Simulation summary

compound & symmetry & case & method & remark & surface energy [J/m²] \\
\hline
Sr3LaAgMn2O9 & P3 & (11-20) surface & r2SCAN+U & may be polar & 1.00 \\
MgZnSc6Ti8N16 & Pmm2 & (101) surface & r2SCAN & - & 1.34 \\
BaB2C16(001) surface & C2/m, monoclinic & - & r2SCAN & - & 0.35 \\
BaPTe3(110) surface & P21/c, monoclinic & - & r2SCAN & - & 0.21 \\
MnZn3(11-20) surface & P63/mmc, hexagonal & - & r2SCAN & - & 1.20 \\
LiCaO & P4/nmm & (210) surface & r2SCAN & - & 0.71 \\
Sb3AsO6(130) surface & P21, monoclinic & - & r2SCAN+rVV10 & may be polar & 0.61 \\
ScHfPt6(111) surface & Fm-3m, cubic & - & r2SCAN & - & 2.06 \\
HBO2(110) surface & P1, triclinic & - & r2SCAN & - & 0.36 \\
NaYMgTeSe2(0001) surface & R3m, rhombohedral & - & r2SCAN & - & 0.43 \\
Mg4P6N12Te(110) surface & I-43m, cubic & - & r2SCAN & - & 1.86 \\
Sn4As3Se(105) surface & I4/mmm, tetragonal & - & PBEsol & - & 0.48 \\
ZnSiSbAs & Cc & (221) surface & r2SCAN & - & 0.70 \\
GaSiSe(0001) surface & R-3m, rhombohedral & - & r2SCAN+rVV10 & - & 0.13 \\
V5MoN6(11-20) surface & P-62m, hexagonal & - & r2SCAN & - & 3.13 \\
ZrCoBi & F-43m & (331) surface, no spin & r2SCAN & may be polar & 1.74 \\
MgTi2N3(131) surface & C2/m, monoclinic & - & r2SCAN & - & 1.28 \\
LaIrSb3(100) surface & Pbcm, orthorhombic & - & r2SCAN & - & 0.95 \\
Al3AsS3(20-1) surface & Cm, monoclinic & - & r2SCAN & may be polar & 0.70 \\
Pb2LuTaO6(01-12) surface & R3, rhombohedral & - & r2SCAN & perhaps lowered by a distortion & 0.90 \\
Ti2Ta2Ga5Sb3 & P2 & (120) surface & r2SCAN+rVV10 & - & 1.45 \\
Al3CrZr24N32(100) surface & Pm-3m, cubic & - & r2SCAN & - & 1.43 \\
CsNaV2O6 & C2/c & (10-1) surface & r2SCAN & - & 0.30 \\
PtTiO4 & Cmmm & (310) surface & r2SCAN+U & may be polar & 1.51 \\
InCrO3(0001) surface & R-3, rhombohedral & - & r2SCAN & - & 1.28 \\
Nb5TcNi2B6(112) surface & Cm, monoclinic & NM calculation & r2SCAN & - & 3.41 \\
CaCu4Au & P-6m2 & (11-20) surface & r2SCAN & - & 1.23 \\
LiAlSiTe4(100) surface & I-4, tetragonal & - & r2SCAN & - & 0.44 \\
InGeTe2(11-1) surface & P21/c, monoclinic & - & r2SCAN+rVV10 & perhaps lowered by a distortion & 0.28 \\
Sr3PbO4(100) surface & I-43m, cubic & - & r2SCAN & - & 0.52 \\
ScGaTi2Sn2Nb2O16(21-1) surface & P2, monoclinic & - & r2SCAN & - & 1.16 \\
Ni4SiP7 & R3 & (11-20) surface, no spin & r2SCAN & - & 1.30 \\